Calculated properties

Task: estimate the DFT-r2SCAN result for a Ga atom (bonded to 4 O; 3.35 Å from the defect) at an O vacancy holding two H (charge +2; as one H on metal and a hydroxyl; the missing O was bonded to 3 In and 1 Ga; nearest metals In at 2.1 Å, In at 2.2 Å, Ga at 2.3 Å, In at 2.4 Å and Ga at 3.4 Å) in a-InGaZnO<sub>4</sub> (remark: such values missed their lab check; a learned potential made the glass; the sign means little, as η is near 1).
Answer: C_Q(⁷¹Ga) 13.7 MHz and quadrupolar asymmetry parameter η<sub>Q</sub> 0.92